Simulation summary

[r2SCAN+rVV10] amorphous SiO2 surface model (OH coverage = 4.1 nm⁻²), band of the antisymmetric Si-O stretch of O bonded to two Si (mixed with the O-C stretch of CH3 bonded to O; one mode per cell) at the reacting site after the step O-H* + SiPh(OMe)3 → O-SiPh(OMe)2* + MeOH, 1.5 nm² surface cell (remark: such values missed their lab check in r2SCAN+rVV10; one small patch, and a learned potential made the glass; the product may have lower forms): vibrational frequency in the harmonic approximation = 1027 cm^-1, harmonic frequency ω of the deuterated analog (D for H) = 1031 cm^-1